Calculations on Fe3Al2O6 [Pnnm, No. 58] with PBE+U yield a formation energy from the elements of -2.24 eV per atom.